ordered Cd$_{0.75}$Hg$_{0.25}$S$_{0.25}$Se$_{0.75}$ (space group Pm) / DFT (PBEsol) / lowest optical phonon at the zone centre (negative if imaginary) 22.26 cm⁻¹ / onset of strong absorption (10 per μm) 2.006 eV / reflectance at 589 nm 25.55 % / refractive index at 589 nm 2.943 / extinction coefficient at 589 nm 0.515 / refractive index at 193 nm 1.957
MgAt$_2$ (space group P-3m1) / rev-vdW-DF2 / lowest optical phonon at the zone centre (negative if imaginary) 47.19 cm⁻¹